Simulation summary

compound  symmetry  system  theory  result
Fe2NiPt  Pmmm  -  DFT-PBEsol  average DOS within approximately ±0.4 eV of the Fermi level 0.799 states/eV per atom; spin polarisation in the vicinity of the Fermi level -35.60 %; maximum local spin moment 2.688 Bohr magnetons
In₂IBr  No. 38  1/1 superlattice  PET-OMat-S+D3(BJ) (machine-learned potential)  Θ_D (elastic) 130.9 K